First-principles data

1. Si: silicon with 2 Cu and 1 H added, and 1 Si removed, in charge state +1, structure 4e7517: PBEsol energy difference ΔE with respect to the starting configuration 0.29 eV
2. HfO2: monoclinic HfO2 with 3 C and 1 Ti added, and 1 Hf and 1 O removed, in charge state +2, structure 34c0c7: PBEsol energy difference ΔE with respect to the starting configuration 0.35 eV